α-quartz SiO2(0001) with initially 9.7 Q2 silanols (OH groups) per nm², after 2.8 HF per nm² have adsorbed, cell area 1.44 nm²; RPBE//r2SCAN+rVV10; vacuum-level shift ΔE_vac from the unmodified surface, with the slab-interior potential as reference: -0.04 eV
p(2×1)-O/Mo(110) (0.5 ML, threefold hollow), reacted CF3COOH (split into C2F3O2 (on Mo) and H (on Mo)), coverage = 0.89/nm2; r2SCAN on r2SCAN+rVV10 geometries (remark: other products may be lower); work function (WF) of the surface with the adsorbed species: 5.49 eV
amorphous InGaZnO4 (cooled at 270 K/ps), O atom (neighbours Ga at 1.84 Å (which has 4 O), In at 2.05 Å (4 O), In at 2.20 Å (6 O)), defect-free, quenched sample 2; LAK ΔSCF on r2SCAN geometries (remark: not checked against measurements; a learned potential made the glass); O 1s core-level binding energy shift relative to the O average in the defect-free film: 0.30 eV
gas-phase reaction SiMe2 → SiMe + Me; ωB97M-V//PBE0-D3(BJ); reaction enthalpy for bond cleavage at 298 K: 317.3 kJ/mol; ΔrG (298 K, 1 bar): 275 kJ/mol; ΔrG (500 K, 1 bar): 246 kJ/mol; ΔrG (700 K, 1 bar): 217 kJ/mol
Sn_3 cluster adsorbed on Ru(0001), lowest in energy among the flat-lying isomers; r2SCAN+rVV10 (remark: the program warned about an electronic state); shortest intracluster Sn–Sn distance: 3.13 Å; shortest bond length to surface Ru: 2.66 Å; Q_Bader of the cluster: 0.84 e; μ_spin(cluster), Hirshfeld: 0.0 μB; binding energy of the cluster to the surface, relative to the free cluster in the same frozen geometry (positive if bound): 9.39 eV
silicon, Rh substitutional (Rh_Si), charge +1, defect conc. 1E20 cm-3, w/o free-carrier scattering; PBEsol (partly with r2SCAN force constants) + T-matrix and Boltzmann transport (remark: the same calculation in r2SCAN missed its lab check on dopants that give free carriers; from a small supercell, whose images affect the defect strongly); mean phonon scattering rate at 1 THz due solely to defect-induced IFC changes: 0.085 ns⁻¹; mean phonon scattering rate at 1.5 THz due solely to defect-induced IFC changes: 0.43 ns⁻¹; mean phonon scattering rate at 2 THz due solely to defect-induced IFC changes: 1.4 ns⁻¹; mean phonon scattering rate at 3 THz due solely to defect-induced IFC changes: 49 ns⁻¹; mean phonon scattering rate at 4 THz due solely to defect-induced IFC changes: 80 ns⁻¹; mean phonon scattering rate at 6 THz due solely to defect-induced IFC changes: 82 ns⁻¹
amorphous WO3 with 4.1 OH/nm² (model of the native oxide on W), reaction [C4H12NSi]H* + Ru(EtCp)2 → [C4H12NSi]Ru(EtCp)* + EtCpH (Ru(EtCp)2 = bis(ethylcyclopentadienyl)ruthenium) at a full inhibitor layer of bis(dimethylamino)dimethylsilane (bound by SiMe2(NMe2)2 + 2 H* → SiC4H13N* + C2H7N; 2.0 per nm²), less one molecule per cell,, supercell area of 1.46 nm²; HSE06-D3(BJ)//r2SCAN+rVV10 (remark: not checked against measurements; a structure isn't fully relaxed; one patch of a glass that a learned potential made); reaction energy from the separated reactants to the separated products: 2.11 eV
acid ionization of [Fe(C3H4N2)(H2O)5]³⁺ in water to H⁺ and the conjugate base [Fe(C3H4N2)(OH)(H2O)4]²⁺, ligand, in any protonation state: imidazole; r2SCAN-D4/SMD//B3LYP-D4 with 12 explicit outer waters (remark: the same calculation in ωB97M-V/SMD missed its lab check; the method's mean absolute error on like measurements is 2.6 log units; a structure keeps a stray imaginary mode); dissociation constant (pKa, 25 °C): -0.4
otherwise H-covered Ge(001)-2×1, reaction Si2H6(g) → SiH3* + SiH3* (dissociative adsorption; SiH3 goes to the Ge atom and SiH3 to the Sn atom) at the two atoms of one dimer (bare Ge and bare Sn), 2.56 nm² cell; transition-state theory on HSE06-D3(BJ)//r2SCAN+rVV10 (remark: r2SCAN+rVV10 missed its lab check on barriers); log rate (base 10, s⁻¹ per free site) with the gas at 1 Torr as the initial state, at 300 °C: 3.3; log rate (base 10, s⁻¹ per free site) with the gas at 1 Torr as the initial state, at 400 °C: 3.1; log rate (base 10, s⁻¹ per free site) with the gas at 1 Torr as the initial state, at 500 °C: 2.9; log10 of the rate coefficient in s⁻¹ for crossing the barrier out of the adsorbed state at 300 °C: 8.9; log10 of the rate coefficient in s⁻¹ for crossing the barrier out of the adsorbed state at 400 °C: 9.3; log10 of the rate coefficient in s⁻¹ for crossing the barrier out of the adsorbed state at 500 °C: 9.6
bare Si(001)-2×1 surface, reaction SiH2Cl2(g) → SiHCl2* + H* (dissociative adsorption; SiHCl2 goes to the C atom and H to the Si atom) at the two atoms of one dimer (bare Si and bare C), surface supercell of 2.36 nm²; r2SCAN+rVV10 (remark: not checked against measurements); pre-reaction adsorption energy, negative when bound: -0.51 eV; overall reaction energy, from the separated reactants to the product: -2.59 eV
alpha-aluminium oxide, Cr substituting for Al (Cr_Al), spin magnetic moments of 2 and 3 μB in charge states +1 and 0, respectively; HSE06 (remark: such barriers missed their lab check, and real ones can be far lower); hole capture barrier Eb (classical, CCD, initial charge state q = 0): 0.04 eV; activation barrier for capture of a hole at charge 0, Marcus model: 0.03 eV
gas-phase dissociative electron attachment e⁻ + Zr(NH2)2(NMe2)2 → Zr(NH2)(NMe2)2⁻ + NH2; B2GP-PLYP-D3(BJ)//ωB97X-D3(BJ) (remark: not checked against measurements); thermochemical onset at 0 K: 4.08 eV